Computed values

Crystal  Symmetry  System  Theory  Remark  Result
SnZr2HfO8  P-42m  -  r²SCAN+D3(BJ)-ATM  -  orientationally averaged electronic relative permittivity ε_r,∞ 4.909; n_avg (long-wavelength limit, mean over directions) 2.216; signed birefringence (n_ε − n_ω) -0.009
MgCdSSe  Pm  -  r²SCAN  -  orientationally averaged electronic relative permittivity ε_r,∞ 4.835; n_avg (long-wavelength limit, mean over directions) 2.199
CaSr3S2O2  Cmmm  -  GGA-PBEsol  -  orientationally averaged electronic relative permittivity ε_r,∞ 4.629; n_avg (long-wavelength limit, mean over directions) 2.151
Al2S3  Cc  -  r²SCAN  -  orientationally averaged electronic relative permittivity ε_r,∞ 4.518; n_avg (long-wavelength limit, mean over directions) 2.126
Be3HgS3Se  R3m  uniaxially strained by +2% along [11-20], zero transverse strain  GGA-PBEsol  doubtful  orientationally averaged electronic relative permittivity ε_r,∞ 6.560; n_avg (long-wavelength limit, mean over directions) 2.561
Ca4LiB3N6  Im-3m  cell parameters taken from LiSr4B3N6  HLE16  -  orientationally averaged electronic relative permittivity ε_r,∞ 3.701; n_avg (long-wavelength limit, mean over directions) 1.924; signed birefringence (n_ε − n_ω) 0.000
AgScBaTe3  Cmcm  -  r²SCAN  doubtful  orientationally averaged electronic relative permittivity ε_r,∞ 9.141; n_avg (long-wavelength limit, mean over directions) 3.023
Cs2GeF2Cl4  I4/mmm  biaxially strained by +1% in the (001) plane  r²SCAN  -  orientationally averaged electronic relative permittivity ε_r,∞ 2.424; n_avg (long-wavelength limit, mean over directions) 1.557; signed birefringence (n_ε − n_ω) -0.058
CdHe2HfF6  Fm-3m  -  EV93  -  orientationally averaged electronic relative permittivity ε_r,∞ 2.046; n_avg (long-wavelength limit, mean over directions) 1.431; signed birefringence (n_ε − n_ω) 0.000
K2RbNaOI2  I4mm  -  GGA-PBEsol  doubtful  orientationally averaged electronic relative permittivity ε_r,∞ 3.155; n_avg (long-wavelength limit, mean over directions) 1.776
ordered Ga0.5Al0.5P  I-42d  -  r²SCAN  -  orientationally averaged electronic relative permittivity ε_r,∞ 8.289; n_avg (long-wavelength limit, mean over directions) 2.879
LiCuS  F-43m  -  GGA-PBEsol  doubtful  orientationally averaged electronic relative permittivity ε_r,∞ 7.480; n_avg (long-wavelength limit, mean over directions) 2.735